compound  space group  system  theory  remark  result
ordered Hg0.25Zn0.75S  Cm  under 1 GPa pressure  MACE-MPA-0 (machine-learned potential)  -  volume 21.5 Å³ per atom
Sn5GeSi3C3  P31m  -  PBEsol  -  Vickers hardness (empirical estimate) 5.517 GPa; longitudinal speed of sound in a polycrystal 4.887 km/s; transverse speed of sound in a polycrystal 2.607 km/s; elastic Debye temperature 318.1 K
ringwoodite (Mg2SiO4)  -  +1.5% strain applied along the [111] axis  PET-MAD-S 1.6 (machine-learned potential)  -  energy relative to the unstrained cell 2.186 meV/atom; uniaxial stress, positive in tension 4.946 GPa
MgYScNi2  I-4m2  in the unit cell of MgYScPt2  r2SCAN  without LO-TO splitting  top optical phonon 319 cm⁻¹